Simulation summary

[DFT-PBEsol] (010) Al5NAs4 surface (Cm), 5.8 Å thick film: electron affinity = 4.88 eV
[DFT-PBEsol] (100) KNOF2 surface (Pnma), 13.8 Å thick film: electron affinity = 3.53 eV
[DFT-HSE06] (010) LaTaN2O surface (P21/m), 7.8 Å thick film: electron affinity = 1.41 eV
[DFT-r2SCAN] RbSiH3 (P21/m), (100) surface, 13.8 Å film: electron affinity = 1.87 eV
[DFT-PBEsol] (010) Bi3AsSe3 surface (P21/m), 8.4 Å thick film: electron affinity = 4.45 eV
[HSE12] potassium hexabromoosmate(IV) (C2/m), (001) facet, 5.9 Å thick film: electron affinity = 4.48 eV
[DFT-r2SCAN] (010) MgCd4SeTe4 surface (Cm), 9.1 Å thick film: electron affinity = 3.72 eV
[DFT-r2SCAN] In4PSb3 (R3m), (11-20) surface, 6.7 Å film: electron affinity = 4.39 eV
[HLE16] RbK3Na2As2 (P3m1), (11-20) surface, 8.0 Å film: electron affinity = 2.02 eV
[HSEsol] (010) K2BeO2 surface (P21/c), 8.6 Å thick film: electron affinity = 1.14 eV
[DFT-HSE06] Mg3SSe2 (Immm), (100) surface, 3.8 Å film: electron affinity = 3.13 eV
[DFT-HSE06] (010) Ag2GeTe3 surface (Cmc21), 7.6 Å thick film: electron affinity = 4.16 eV
[DFT-HSE06] (11-20) Rb2KAt3 surface (P-3m1), 10.4 Å thick film: electron affinity = 2.05 eV
[rev-vdW-DF2] (11-20) SrCu2Se2 surface (P-3m1), 6.2 Å thick film: electron affinity = 3.14 eV
[DFT (LDA)] (101) scheelite-type LiBiF4 surface, 9.6 Å thick film: electron affinity = 2.16 eV
[DFT-HSE06] (10-10) YbAuSb surface (P63mc), 8.1 Å thick film (remark: doubtful): electron affinity = 4.00 eV
[DFT-r2SCAN] Al2PAs (Pmn21), (100) surface, 3.9 Å film: electron affinity = 3.62 eV
[DFT-PBEsol] (010) lithium sulphide surface (Pnma), 9.4 Å thick film: electron affinity = 1.92 eV
[DFT (LDA)] Rb2SiH5F (I4mm), (100) surface, 5.7 Å film: electron affinity = 1.92 eV
[r2SCAN+D3(BJ)+SOC] (0001) hexagonal LaH3O3 surface, 9.5 Å thick film: electron affinity = 1.05 eV
[HSE06@PBE] InGaSe2 (P3m1), sheet, 1 layer (remark: doubtful): electron affinity = 3.92 eV
[DFT-r2SCAN] (010) AuGaSe2 surface (Pna21), 4.3 Å thick film: electron affinity = 3.86 eV
[DFT (LDA)] Na4SnSe4 (P-421c), (101) surface, 10.8 Å film: electron affinity = 3.04 eV
[HISS] Sn3S4Se2 (R3), 2D sheet, layer count 1 (remark: doubtful): electron affinity = 4.89 eV